Computed values

Q: What does rev-vdW-DF2//r2SCAN+rVV10 give for S-covered Ge(100) at 0.8 S atoms/nm², starting from the clean p(2×2) buckled-dimer surface (periodic surface cell, 1.28 nm² in area) (remark: r2SCAN+rVV10 missed its lab check on level shifts)?
A: The shift of the vacuum level from the unmodified surface (against the potential deep in the slab) is 0.24 eV.

Q: What does HSE06//r2SCAN+rVV10 give for initially bare MgO(100) with 8.5 × 10¹⁴ O cm⁻² replaced by S (periodic surface cell, 1.41 nm² in area) (remark: a rebuilt layer, which a real surface needn't reach)?
A: The shift of the vacuum level from the unmodified surface (against the potential deep in the slab) is 1.52 eV.

Task: estimate the RPBE//r2SCAN+rVV10 result for a rearranged surface-fluorinated m-HfO$_2$(-111) slab bearing F, with HF adsorbed at an areal density of 1.5 nm⁻² (periodic surface cell, 1.31 nm² in area) (remark: a rebuilt layer, which a real surface needn't reach).
Answer: shift of the vacuum level from the unmodified surface (against the potential deep in the slab) -0.26 eV

Task: estimate the RPBE//r2SCAN+rVV10 result for 4H-SiC(000-1)–H (one H per topmost C) after I substitution at 6.1 sites per nm² (periodic surface cell, 0.98 nm² in area) (remark: on the hexagonally stacked one of this polytype's two terraces; r2SCAN+rVV10 missed its lab check on level shifts).
Answer: shift of the vacuum level from the unmodified surface (against the potential deep in the slab) 1.22 eV

Task: estimate the rev-vdW-DF2//r2SCAN+rVV10 result for initially clean m-ZrO$_2$(001) with 11.2 HCl/nm² adsorbed (rearranged structure) (periodic surface cell, 1.07 nm² in area) (remark: a rebuilt layer, which a real surface needn't reach).
Answer: shift of the vacuum level from the unmodified surface (against the potential deep in the slab) 1.06 eV

Q: What does HSE06//r2SCAN+rVV10 give for tetragonal SrTiO$_3$(001) (SrO termination), clean at the outset, carrying 9.9 adsorbed HBr per nm² (periodic surface cell, 1.21 nm² in area) (remark: a lower structure may exist; a rebuilt layer, which a real surface needn't reach)?
A: The shift of the vacuum level from the unmodified surface (against the potential deep in the slab) is 4.59 eV.

Task: estimate the RPBE//r2SCAN+rVV10 result for initially clean GaN(10-10) after adsorption of 8.1 H atoms per nm² (periodic surface cell, 0.99 nm² in area).
Answer: shift of the vacuum level from the unmodified surface (against the potential deep in the slab) -0.01 eV

Q: What does r2SCAN+rVV10 give for initially bare GaAs(110), after adsorbing 13.3 H per nm² (1.35 nm² cell) (remark: a rebuilt layer, which a real surface needn't reach; this method missed its lab check on level shifts)?
A: The shift of the vacuum level from the unmodified surface (against the potential deep in the slab) is -0.57 eV.